First-principles data

TASK run on platinum on the silicon site near the SiO2/silicon(001) interface, 3.6 Å from interface 1 on the Si side (remark: one site in one model; one charge is only metastable) finished: transition level above valence band of Si (+2/+1) = -0.48 eV, transition level above valence band of Si (+1/0) = -0.23 eV, transition level above valence band of Si (-1/-2) = 1.13 eV
r2SCAN run on a Si dangling bond (backed by three Si) with added O near the interface of HfSiO4 on Si(001), 0.6 Å into the Si from interface 2, the lower (001) face of Si against HfSiO4 (remark: one site in one model; one charge is only metastable; a lower structure may be missing; the passivant also bonds to other atoms; the defect moves or rebonds away from this site; includes a wider rearrangement of the stack; the same calculation in HSE06 missed its lab check) finished: transition level above valence band of Si (0/-1) = -0.55 eV